LDA predicts that Zr2TiTaS8 (P-3m1) (remark: doubtful: it includes the strain energy of another functional's geometry) has a formation energy from the elements of -1.65 eV atom⁻¹.
MACE-MPA-0 (machine-learned potential) predicts that CrN (P63/mmc) has a formation energy from the elements of -0.47 eV atom⁻¹. Experiment gives CrN (Fm-3m) a formation enthalpy of -117.2 kJ/mol (298 K).
r²SCAN+rVV10 predicts that CrMo2O8 (P-3m1) has a formation energy from the elements of -2.04 eV atom⁻¹.
PBEsol gives Pb3ZnSeTe3 (P3m1) a formation energy from the elements of -0.22 eV atom⁻¹.
r²SCAN-L predicts that CoNi6Pd (P4/mmm) (remark: doubtful: it includes the strain energy of another functional's geometry) has a formation energy from the elements of 0.03 eV atom⁻¹.
r2SCAN gives ordered Cd0.25Hg0.25Zn0.5S (I-42m) a formation energy from the elements of -0.72 eV atom⁻¹.
RPA@PBEsol gives L12 Fe3Pt (Pm-3m) (remark: doubtful: it includes the strain energy of another functional's geometry) a formation energy from the elements of -0.14 eV atom⁻¹.
WC predicts that AuBiCd2Sn (P3m1) has a formation energy from the elements of 0.01 eV atom⁻¹.